HSE06 ΔSCF on r²SCAN geometries run on In-Ga-O in the amorphous phase (In:Ga at. ratio 1:5), Ga atom (with a share of the trapped electrons; neighbours O at 1.87, 1.91 and 1.96 Å; nearest metal Ga at 2.66 Å; 1.73 Å from the defect) at an O vacancy (charge 0; the missing O was bonded to 1 In and 2 Ga; nearest metals Ga at 1.5 Å, Ga at 1.7 Å, In at 2.2 Å, Ga at 3.5 Å and Ga at 3.6 Å) (remark: not checked against measurements; a learned potential made the glass) finished: core-level Ga 2p binding-energy shift (relative to its element's mean in the defect-free film) = -0.40 eV